Simulation summary

Calculations on the etch step (*O)2SiF2 + H2O(g) + H2O(g) → (*O)SiF2(OH) + *OH + H2O(g) (H2O breaking the Si-O back bond, with a second H2O as the proton's relay; once the site has reacted with 1 HF) on (101)-oriented α-cristobalite SiO2 with 4.9 single surface silanol groups per square nanometer (1.63 nm² supercell) with rev-vdW-DF2//r²SCAN+rVV10 (remark: not checked against measurements) yield a coadsorption energy E_coads of both reactant molecules (negative = bound) of -1.33 eV, an E_rxn (non-interacting products minus non-interacting reactants) of -0.15 eV, a ΔE on going from isolated reactants to isolated products at the preferred site among those tested of -0.28 eV, a reaction energy from separated reactants to adsorbed products of -0.73 eV and a desorption energy E_des of the volatile product of 0.58 eV.